Simulation summary

Q: What does HSE06 + SOC give for MgP2 [Cmce]?
A: The undoped Seebeck coefficient with scattering by density of states (900 K) is -687 μV/K.

Task: estimate the r2SCAN + SOC result for scandium gold germanide (ScAuGe) [#186] (remark: The undoped crystal's own electrons and holes change the coefficient by 10 μV/K or more up to 10²⁰ per cm³ at 300 K, up to 10²⁰ at 600 K and up to 10²⁰ at 900 K, and the second set's often at heavier doping and lower temperature too. Those values, of which some even have their sign reversed, hang on the overlap, and on giving electrons and holes the same relaxation time. r2SCAN can close a real gap. HSE06 gives these bands no gap).
Answer: undoped Seebeck coefficient with scattering by density of states (300 K) 68 μV/K, undoped Seebeck coefficient with scattering by density of states (600 K) 40 μV/K and undoped Seebeck coefficient with scattering by density of states (900 K) 26 μV/K

Q: What does HSE06 + SOC give for lanthanum molybdenum nitride (LaMoN₃) [#161]?
A: The undoped Seebeck coefficient with scattering by density of states (900 K) is -154 μV/K.

Task: estimate the r2SCAN + SOC result for NaZnP [P4/nmm] (remark: The undoped crystal's own electrons and holes change the coefficient by 10 μV/K or more up to 10¹⁸ per cm³ at 900 K, and the second set's often at heavier doping and lower temperature too. Those values hang on the gap, and on giving electrons and holes the same relaxation time. r2SCAN usually makes a gap too narrow. HSE06 gives these bands a gap of 1.75 eV).
Answer: undoped Seebeck coefficient with scattering by density of states (600 K) -921 μV/K and undoped Seebeck coefficient with scattering by density of states (900 K) -630 μV/K

Q: What does r2SCAN + SOC give for cesium silver sulfide (CsAg₃S₂) [#12] (remark: The undoped crystal's own electrons and holes change the coefficient by 10 μV/K or more up to 10¹⁸ per cm³ at 600 K and up to 10¹⁹ at 900 K, and the second set's often at heavier doping and lower temperature too. Those values, of which some even have their sign reversed, hang on the gap, and on giving electrons and holes the same relaxation time. r2SCAN usually makes a gap too narrow. HSE06 gives these bands a gap of 1.31 eV)?
A: The undoped Seebeck coefficient with scattering by density of states (600 K) is -605 μV/K and the undoped Seebeck coefficient with scattering by density of states (900 K) is -403 μV/K.

Q: What does r2SCAN + SOC give for MgCu₂SiSe₃S [#8]?
A: The undoped Seebeck coefficient with scattering by density of states (900 K) is -784 μV/K.

Task: estimate the HSE06 + SOC result for Sn2TeSe6 [C2/m].
Answer: undoped Seebeck coefficient with scattering by density of states (300 K) -413 μV/K, undoped Seebeck coefficient with scattering by density of states (600 K) -197 μV/K and undoped Seebeck coefficient with scattering by density of states (900 K) -124 μV/K

Task: estimate the r2SCAN + SOC result for copper tantalum oxide (CuTaO₃) [#12] (remark: The undoped crystal's own electrons and holes change the coefficient by 10 μV/K or more up to 10¹⁸ per cm³ at 900 K, and the second set's often at heavier doping and lower temperature too. Those values hang on the gap, and on giving electrons and holes the same relaxation time. r2SCAN usually makes a gap too narrow. HSE06 gives these bands a gap of 2.84 eV; The holes are so heavy that they may hop rather than move in bands, which the calculation assumes).
Answer: undoped Seebeck coefficient with scattering by density of states (900 K) -811 μV/K

Q: What does r2SCAN + SOC give for B3 AlSb?
A: The undoped Seebeck coefficient with scattering by density of states (600 K) is 472 μV/K and the undoped Seebeck coefficient with scattering by density of states (900 K) is 285 μV/K.

Task: estimate the r2SCAN + SOC result for GaSiTe [R-3m] (remark: The undoped crystal's own electrons and holes change the coefficient by 10 μV/K or more up to 10¹⁸ per cm³ at 900 K, and the second set's often at heavier doping and lower temperature too. Those values hang on the gap, and on giving electrons and holes the same relaxation time. r2SCAN usually makes a gap too narrow. HSE06 gives these bands a gap of 1.08 eV).
Answer: undoped Seebeck coefficient with scattering by density of states (600 K) 418 μV/K and undoped Seebeck coefficient with scattering by density of states (900 K) 301 μV/K

Task: estimate the r2SCAN + SOC result for barium zinc bismuth antimonide (Ba₂ZnBiSb) [#36] (remark: The undoped crystal's own electrons and holes change the coefficient by 10 μV/K or more up to 10¹⁸ per cm³ at 300 K, up to 10¹⁹ at 600 K and up to 10¹⁹ at 900 K, and the second set's often at heavier doping and lower temperature too. Those values, of which some even have their sign reversed, hang on the gap, and on giving electrons and holes the same relaxation time. r2SCAN usually makes a gap too narrow. HSE06 gives these bands a gap of 0.25 eV).
Answer: undoped Seebeck coefficient with scattering by density of states (300 K) -225 μV/K, undoped Seebeck coefficient with scattering by density of states (600 K) -121 μV/K and undoped Seebeck coefficient with scattering by density of states (900 K) -76 μV/K

Q: What does r2SCAN + SOC give for Ba₅As₂O₂ [#46]?
A: The undoped Seebeck coefficient with scattering by density of states (900 K) is -743 μV/K.

Q: What does HSE06 + SOC give for AsSeS [#4]?
A: The undoped Seebeck coefficient with scattering by density of states (900 K) is 247 μV/K.

Q: What does r2SCAN + SOC give for ordered In₀.₇₅Al₀.₂₅N [#8] (remark: The undoped crystal's own electrons and holes change the coefficient by 10 μV/K or more up to 10¹⁹ per cm³ at 900 K, and the second set's often at heavier doping and lower temperature too. Those values, of which some even have their sign reversed, hang on the gap, and on giving electrons and holes the same relaxation time. r2SCAN usually makes a gap too narrow. HSE06 gives these bands a gap of 1.42 eV)?
A: The undoped Seebeck coefficient with scattering by density of states (600 K) is -584 μV/K and the undoped Seebeck coefficient with scattering by density of states (900 K) is -370 μV/K.

Task: estimate the r2SCAN + SOC result for Hg3SeS2 [Cc] (remark: The undoped crystal's own electrons and holes change the coefficient by 10 μV/K or more up to 10¹⁹ per cm³ at 300 K, up to 10²⁰ at 600 K and up to 10²⁰ at 900 K, and the second set's often at heavier doping and lower temperature too. Those values, of which some even have their sign reversed, hang on the overlap, and on giving electrons and holes the same relaxation time. r2SCAN can close a real gap).
Answer: undoped Seebeck coefficient with scattering by density of states (300 K) -51 μV/K, undoped Seebeck coefficient with scattering by density of states (600 K) -42 μV/K and undoped Seebeck coefficient with scattering by density of states (900 K) -38 μV/K

Task: estimate the r2SCAN + SOC result for niobium phosphide (NbP) [#109] (remark: The undoped crystal's own electrons and holes change the coefficient by 10 μV/K or more up to 10²⁰ per cm³ at 300 K, up to 10²⁰ at 600 K and up to 10²¹ at 900 K, and the second set's often at heavier doping and lower temperature too. Those values, of which some even have their sign reversed, hang on the overlap, and on giving electrons and holes the same relaxation time. r2SCAN can close a real gap. HSE06 gives these bands no gap).
Answer: undoped Seebeck coefficient with scattering by density of states (300 K) 9 μV/K, undoped Seebeck coefficient with scattering by density of states (600 K) 9 μV/K and undoped Seebeck coefficient with scattering by density of states (900 K) 6 μV/K

Q: What does r2SCAN + SOC give for thallium copper selenide (TlCu₃Se₂) [#12] (remark: The undoped crystal's own electrons and holes change the coefficient by 10 μV/K or more up to 10¹⁹ per cm³ at 300 K, up to 10²⁰ at 600 K and up to 10²⁰ at 900 K, and the second set's often at heavier doping and lower temperature too. Those values, of which some even have their sign reversed, hang on the gap, and on giving electrons and holes the same relaxation time. r2SCAN usually makes a gap too narrow. HSE06 gives these bands a gap of 0.62 eV)?
A: The undoped Seebeck coefficient with scattering by density of states (300 K) is -198 μV/K, the undoped Seebeck coefficient with scattering by density of states (600 K) is -136 μV/K and the undoped Seebeck coefficient with scattering by density of states (900 K) is -112 μV/K.

Q: What does r2SCAN + SOC give for ZrAl3-type Pd3In [I4/mmm] (remark: The undoped crystal's own electrons and holes change the coefficient by 10 μV/K or more up to 10²¹ per cm³ at 300 K, up to 10²¹ at 600 K and up to 10²¹ at 900 K, and the second set's often at heavier doping and lower temperature too. Those values, of which some even have their sign reversed, hang on the overlap, and on giving electrons and holes the same relaxation time)?
A: The undoped Seebeck coefficient with scattering by density of states (300 K) is -6 μV/K, the undoped Seebeck coefficient with scattering by density of states (600 K) is -18 μV/K and the undoped Seebeck coefficient with scattering by density of states (900 K) is -24 μV/K.

Task: estimate the r2SCAN + SOC result for mercury tin sulfide (HgSnS) [#63] (remark: The undoped crystal's own electrons and holes change the coefficient by 10 μV/K or more up to 10²⁰ per cm³ at 300 K, up to 10²⁰ at 600 K and up to 10²⁰ at 900 K, and the second set's often at heavier doping and lower temperature too. Those values, of which some even have their sign reversed, hang on the overlap, and on giving electrons and holes the same relaxation time. r2SCAN can close a real gap. HSE06 gives these bands no gap).
Answer: undoped Seebeck coefficient with scattering by density of states (300 K) 28 μV/K, undoped Seebeck coefficient with scattering by density of states (600 K) 28 μV/K and undoped Seebeck coefficient with scattering by density of states (900 K) 17 μV/K

Task: estimate the HSE06 + SOC result for SnZnAsP [#24].
Answer: undoped Seebeck coefficient with scattering by density of states (600 K) -944 μV/K and undoped Seebeck coefficient with scattering by density of states (900 K) -625 μV/K

Task: estimate the HSE06 + SOC result for the Y-Mg-Tl compound YMgTl [#189].
Answer: undoped Seebeck coefficient with scattering by density of states (300 K) -5 μV/K, undoped Seebeck coefficient with scattering by density of states (600 K) 0 μV/K and undoped Seebeck coefficient with scattering by density of states (900 K) 8 μV/K

Task: estimate the r2SCAN + SOC result for SmMgIn [P-62m] (remark: The undoped crystal's own electrons and holes change the coefficient by 10 μV/K or more up to 10²⁰ per cm³ at 300 K, up to 10²¹ at 600 K and up to 10²¹ at 900 K, and the second set's often at heavier doping and lower temperature too. Those values, of which some even have their sign reversed, hang on the overlap, and on giving electrons and holes the same relaxation time. r2SCAN can close a real gap. In the DFT code and without spin-orbit coupling, HSE06 gives these bands no gap).
Answer: undoped Seebeck coefficient with scattering by density of states (300 K) 12 μV/K, undoped Seebeck coefficient with scattering by density of states (600 K) 15 μV/K and undoped Seebeck coefficient with scattering by density of states (900 K) 12 μV/K

Task: estimate the r2SCAN + SOC result for YAgCr2O8 [I-4] (remark: The undoped crystal's own electrons and holes change the coefficient by 10 μV/K or more up to 10¹⁸ per cm³ at 900 K, and the second set's often at heavier doping and lower temperature too. Those values hang on the gap, and on giving electrons and holes the same relaxation time. r2SCAN usually makes a gap too narrow. HSE06 gives these bands a gap of 2.37 eV; The holes are so heavy that they may hop rather than move in bands, which the calculation assumes).
Answer: undoped Seebeck coefficient with scattering by density of states (900 K) -763 μV/K

Q: What does HSE06 + SOC give for copper platinum gallium oxide (CuPtGaO₄) [#74]?
A: The undoped Seebeck coefficient with scattering by density of states (900 K) is -781 μV/K.